With transition-state theory on r²SCAN+rVV10 (no better than guessing on published processes), we obtain for the initial uptake of bis(ethylcyclopentadienyl)ruthenium after the inhibitor 1,2-ethanedithiol (100 Pa; a full layer wherever it stays) on adsorbate-free Ru(0001) against model SiOCH (methylated a-SiO$_{2}$, 2.8 Si-bound CH$_{3}$ and 1.4 OH per square nanometre) (p$_{precursor}$ = 10 Pa) (remark: this method missed its lab check on sticking probabilities; first steps on ideal surfaces, not a film's selectivity; one patch of a glass that a learned potential made; the limits are for a further step that takes 1 s or no time; the slab may have a lower form; this approach missed its lab check on selectivity; uptake on Ru(0001) is rough; uptake on SiOCH may be too high) a minimum log10 ratio of the uptake rate on Ru(0001) to that on SiOCH at 150 °C of 10.9 and an upper estimate of log10 of the uptake rate on Ru(0001) relative to SiOCH at 150 °C of 14.8.